Computed values

| compound | space group | system | theory | remark | Eb,p (classical, CC diagram, q = +4 before capture) [eV] | Eb (Marcus), hole capture, q = +4 [eV] |
|---|---|---|---|---|---|---|
| monoclinic HfO2 | P21/c | As on O's site, on the O site with 3 Hf neighbours at a mean 2.08 Å, net spin 0 μB at charge +5 and 1 μB at charge +4, in a metastable form at charge +4 | r2SCAN | it has rearranged away from the named sites; one charge is never the lowest (negative U); the host also self-traps holes; such barriers missed their lab check, and real ones can be far lower | 0.02 | 0.01 |